First-principles data

At the r2SCAN ΔSCF level, an In atom (neighbours O at 2.05, 2.08, 2.14, 2.14 and 2.21 Å; nearest metal Ga at 2.93 Å) in InGaZnO4 in the amorphous phase (melt-quench model no. 4, without defects) (remark: not checked against measurements; a learned potential made the glass) shows a core-level In 3d binding-energy shift (relative to its element's mean in the defect-free film) of -0.37 eV.
At the LAK on r2SCAN geometries level, an O atom (bonded to 2 In and 1 Ga; 2.54 Å from the defect) at interstitial H (charge -1; as H on metal; nearest metals Ga at 1.7 Å, In at 1.9 Å, In at 3.0 Å, Ga at 3.0 Å and In at 3.2 Å) in amorphous InGaZnO_x (In/Ga/Zn molar ratio 2/1/2) (remark: such values missed their lab check; a learned potential made the glass; usually not the lowest form at this charge) shows a quadrupole coupling C_Q of ¹⁷O of 3.41 MHz.
According to B3LYP-D4/C-PCM, the intermediate in the aqueous cleavage of the Ge-O bond of Ge(OH)2F-OGe(OH)3 (a cluster model of GeO2) by OH⁻ (3 further explicit waters, etchant at 1 mol/L, associative path; at this point: adduct) has a Ge-O distance (bond to the leaving group) of 1.878 Å.
At the ωB97M-V/SMD//B3LYP-D4 level, Ge–O bond cleavage in GeCl(OH)2-OGeH3 (a cluster model of GeO2) by OH⁻ in aqueous solution (extra explicit waters: 3, etchant: 1 M, mechanism: associative) (remark: this method missed its lab check) shows a Gibbs energy barrier at 25 °C (largest rise from the reactants or any minimum reached first) of 60.6 kJ/mol and a log10 of the Eyring rate per bond in s⁻¹ (25 °C, 1 mol/L of etchant) of 2.2.
According to PBEsol with a finer k-mesh on r2SCAN+rVV10 geometries, a shorted capacitor of wurtzite Al0.67Sc0.33N (0001) between Pt(111) electrodes (8 cation planes thick, ordered alloy with zigzag chains of the rarer cation, fcc Pt strained to fit the film, abrupt single-domain model, with 1/3 N added for each outermost cation at its top interface, at the top electrode) (remark: the same calculation in r2SCAN+rVV10 missed its lab check; includes any change in the interface's bonding) has a change in the electron barrier on polarization switching (pointing away from the electrode minus toward it) of 0.05 eV.
At the PBE0-D3(BJ) level, the gas-phase reaction Zr(OEt)4 + H2O → Zr(OH)(OEt)3 + EtOH shows a magnitude of the transition state's imaginary frequency of 764 cm-1, a O-H distance in the transition state (breaking bond) of 1.236 Å, a Zr-O distance in the transition state (breaking bond) of 2.199 Å, a O-H distance in the transition state (forming bond) of 1.167 Å and a Zr-O distance in the transition state (forming bond) of 2.220 Å.
According to optB88-vdW//rev-vdW-DF2, the reaction AlH(Cp)* → AlH* + (Cp)* on Al/Sc-terminated Al3Sc(111) (remark: this method puts whole depositions too far uphill) has a reaction energy (each species adsorbed separately) of -0.47 eV.
At the optB88-vdW//rev-vdW-DF2 level, the reaction Co(tmeda)Cl* → Co(tmeda)* + Cl* on Si-terminated CoSi2(111) (tmeda: tetramethylethylenediamine) (remark: this method puts whole depositions too far uphill) shows a reaction energy (each species adsorbed separately) of -0.35 eV.
According to r2SCAN+rVV10, the reaction [C6H6N]* + Hf(NMe2)4 → NMe2* + [C6H6N]Hf(NMe2)3 (Hf(NMe2)4 = tetrakis(dimethylamido)hafnium) at a full inhibitor layer of aniline (bound by aniline + OH* → C6H6N* + H2O; 4.2 per nm²), less one molecule per cell, on Cu2O(100) slab with 5.6 bridge-bonded OH per nm² (native Cu oxide model) (surface cell area 1.43 nm²) (remark: an unconfirmed saddle) has a reacting Hf-N distance at the transition state (shorter of two) of 2.10 Å, a reacting Hf-N distance at the transition state (longer of two) of 3.57 Å, a reacting N-Cu distance at the transition state (shorter of two) of 1.93 Å and a reacting N-Cu distance at the transition state (longer of two) of 2.68 Å.
According to ωB97M-V//ωB97X-D3(BJ), the vapor-phase elimination of atomic H from GaH3(OH2) to give GaH2(OH2) (remark: not checked against measurements) has a bond dissociation energy at 0 K of 3.49 eV.
According to r²SCAN, the (La_Zr + H_i) complex in monoclinic ZrO2 (charge 0, C1 symmetry, atom: the defect's H, with 1 O and 2 Zr as neighbours) (remark: the structure may be metastable in r2SCAN) has a distance H···O (to the nearest acceptor that the O-H faces) of 1.78 Å, a distance O···O (to the nearest acceptor that the O-H faces) of 2.54 Å and an angle O-H···O (to the nearest acceptor that the O-H faces) of 131 degrees.
At the r²SCAN level, an O atom (bonded to 4 Zn; to 2 In and 3 Zn without the defect; 3.81 Å from the defect) at an O vacancy (charge +2; the missing O was bonded to 4 In; nearest metals In at 2.1 Å, In at 2.2 Å, In at 2.4 Å, In at 2.8 Å and Zn at 3.0 Å) in amorphous In-Zn oxide (In:Zn = 1:2) (remark: such values missed their lab check; a learned potential made the glass; includes a lasting rearrangement of the glass; the sign means little, as η is near 1) shows a quadrupole coupling C_Q of ¹⁷O of -2.52 MHz and a field-gradient asymmetry η of 0.92.
According to HSE06 ΔSCF on r2SCAN geometries, an O atom (of a hydroxyl; neighbours Zn at 2.03 Å (which has 4 O), Zn at 2.05 Å (5 O), In at 2.26 Å (5 O); H at 0.979 Å; 0.98 Å from the defect) at interstitial H (charge +1; as a hydroxyl; nearest metals Zn at 2.3 Å, Zn at 2.4 Å, Zn at 2.4 Å, In at 2.5 Å and Ga at 3.0 Å) in amorphous InGaZnO_x (In/Ga/Zn molar ratio 4/2/3) (remark: a learned potential made the glass; without the cell's charged background, about 0.2 eV higher per unit of positive charge) has a core-level O 1s binding-energy shift (relative to its element's mean in the defect-free film) of 1.61 eV.
According to LAK on r2SCAN geometries, a Zn atom (neighbours O at 1.98, 2.02 and 2.05 Å; H at 1.89 Å; nearest metal Zn at 2.82 Å; 1.89 Å from the defect) at an O vacancy holding two H (charge +1; as two H on metals; the missing O was bonded to 4 Zn; nearest metals Zn at 1.8 Å, Zn at 1.9 Å, Zn at 1.9 Å, Zn at 2.1 Å and Ga at 3.5 Å) in amorphous In-Ga-Zn oxide (In:Ga:Zn = 5:1:6) (remark: a learned potential made the glass; the structure isn't a minimum in HSE06; the isotropic part lacks core polarization; this form is never the stable one in HSE06) has an isotropic ⁶⁷Zn hyperfine coupling of -8.1 MHz, a principal ⁶⁷Zn hyperfine value (smallest in size) of -0.1 MHz, a principal ⁶⁷Zn hyperfine value (middle in size) of -11.4 MHz and a principal ⁶⁷Zn hyperfine value (largest in size) of -13.0 MHz.
At the r2SCAN ΔSCF on r2SCAN+rVV10 geometries level, a surface C atom (bonded to 3 H, and to F of the adsorbate; 1.4 Å below the adsorbate-free surface's top heavy atom) beside reacted XeF2 (split into Xe (with no bond to the surface), CH3F (with CH3 from the slab, with no bond to the surface) and F (on Si)) on amorphous SiO2 surface at a coverage of 4.1 Si-CH3 groups per nm² (θ = 0.69 nm⁻²) (remark: its lab check passed, but had no case like this; one small patch, and a learned potential made the glass; other products may be lower) shows a core-level C 1s binding energy (from the vacuum level of the adsorbate-free surface, calibrated to one measured line) of 291.90 eV.
According to PBE0-D3(BJ), gaseous YH3 has a dipole moment of 2.59 D, a HOMO energy of -7.07 eV, a theoretical HOMO-LUMO gap of 4.99 eV, a zero-point energy of 34.2 kJ/mol, a standard entropy at 298 K of 244 J/(mol K) and a harmonic wavenumber of the strongest infrared band of 1444 cm-1.